DFT results

formula  space group  method  result
intermetallic CaLa2Ag2  P4/mbm  r2SCAN meta-GGA  mean Bader charge (La) 1.13 e; mean Bader charge (Ag) -1.61 e
sodium indium chromium sulfide (Na2InCrS4)  P2/m  r2SCAN meta-GGA  mean Bader charge (Na) 0.86 e; mean Bader charge (In) 1.46 e; mean Bader charge (Cr) 1.45 e; mean Bader charge (S) -1.16 e
sodium lead indium chloride (NaPbInCl4)  P21/m  r²SCAN+rVV10  mean Bader charge (Na) 0.87 e; mean Bader charge (Pb) 1.33 e; mean Bader charge (In) 0.78 e; mean Bader charge (Cl) -0.75 e
barium copper antimonide (BaCuSb2)  P4/nmm  r²SCAN+rVV10  mean Bader charge (Ba) 1.26 e; mean Bader charge (Cu) -0.06 e; mean Bader charge (Sb) -0.60 e
intermetallic Zr2Ru3Bi2  R3m  r2SCAN meta-GGA  mean Bader charge (Zr) 1.54 e; mean Bader charge (Ru) -0.97 e; mean Bader charge (Bi) -0.09 e
intermetallic Sc5RuAl2  Pbam  r2SCAN meta-GGA  mean Bader charge (Sc) 1.31 e; mean Bader charge (Ru) -2.86 e; mean Bader charge (Al) -1.84 e
intermetallic MoFe2Ni  I-4m2  r2SCAN meta-GGA  mean Bader charge (Mo) 0.45 e; mean Bader charge (Fe) 0.03 e; mean Bader charge (Ni) -0.50 e
beta-ThSi2  -  r2SCAN meta-GGA  mean Bader charge (Th) 1.66 e; mean Bader charge (Si) -0.83 e
intermetallic MnNi4Pd  F-43m  r2SCAN meta-GGA  mean Bader charge (Mn) 0.89 e; mean Bader charge (Ni) -0.13 e; mean Bader charge (Pd) -0.37 e
intermetallic La3IrAu  Cmcm  r2SCAN meta-GGA  mean Bader charge (La) 1.27 e; mean Bader charge (Ir) -2.07 e; mean Bader charge (Au) -1.75 e
Pa2S3  Pnma  r2SCAN meta-GGA  mean Bader charge (Pa) 1.91 e; mean Bader charge (S) -1.27 e
tetragonal spinel LiZnNbO4  P4322  r2SCAN meta-GGA  mean Bader charge (Li) 0.90 e; mean Bader charge (Zn) 1.37 e; mean Bader charge (Nb) 2.84 e; mean Bader charge (O) -1.28 e
intermetallic TaFeCoPt  Pmmm  r2SCAN meta-GGA  mean Bader charge (Ta) 1.39 e; mean Bader charge (Fe) 0.17 e; mean Bader charge (Co) -0.23 e; mean Bader charge (Pt) -1.33 e
intermetallic SrCaAg2Bi2  P3m1  r²SCAN+rVV10  mean Bader charge (Sr) 1.39 e; mean Bader charge (Ca) 1.41 e; mean Bader charge (Ag) -0.43 e; mean Bader charge (Bi) -0.97 e
samarium iron antimonide (SmFeSb3)  Pbcm  r2SCAN meta-GGA  mean Bader charge (Sm) 1.53 e; mean Bader charge (Fe) 0.16 e; mean Bader charge (Sb) -0.56 e
radium tin sulfide (RaSnS3)  Pnma  r²SCAN+rVV10  mean Bader charge (Ra) 1.52 e; mean Bader charge (Sn) 1.68 e; mean Bader charge (S) -1.07 e